LDA on r²SCAN+rVV10 geometries predicts that the O interstitial at the 180° domain wall on (100) in polar orthorhombic (Pca21) Hf$_{0.5}$Zr$_{0.5}$O$_{2}$ (tetragonal mode flipped across the wall, polar layers aligned, alternating cation planes along c, charge state -2, fractional position (0, 0, 0.5) in the non-polar parent cell, 1 defect per 51 Å² of wall, O passing through the cation plane as the wall moves) (remark: not checked against measurements) has a pristine-wall migration barrier for the same area of wall of 0.138 eV.